| Formula | Symmetry | System | Method | Remark | Result |
|---|---|---|---|---|---|
| Hf2IrGe2 | P4/mbm | - | vdW-DF2 | doubtful: it includes the strain energy of another functional's geometry | formation energy -0.35 eV per atom |
| LiAlSnSe4 | I-4 | - | EV93 | - | hole mass (harmonic mean over directions) 0.606 m_e; median energy of the optical transitions 5.623 eV |
| C14H24Ge2 | C2/m | - | PET-OMAD-S+D3(BJ) (machine-learned potential) | - | volume 9.3 Å³ per atom |
| Ga3B2P2Sb3 | I-4m2 | - | SevenNet-l3i5 (machine-learned potential) | doubtful: it relaxed to a cell whose proportions differ from the given one's by over 8% | bulk modulus 50 GPa |
| SnO2 | I4/m | +1.12% [100]/[001] shear strain | r2SCAN | - | mean distance to the nearest neighbour 2.056 Å; shortest distance from Sn to its first shell of neighbours 2.046 Å; longest distance from Sn to its first shell of neighbours 2.111 Å |
| ordered Mg0.25Cd0.25Hg0.5Se | P-1 | +2.4% biaxial strain parallel to (010) | r2SCAN | - | volume 27.7 Å³ per atom |
| CTe2 | P42/mnm | at 1.5 gigapascals | r2SCAN+D3(BJ)-ATM | - | volume 32.0 Å³ per atom |
| TiV5 | Cmmm | - | HSE06 | - | lowest optical phonon at the zone centre (negative if imaginary) 86.43 cm⁻¹ |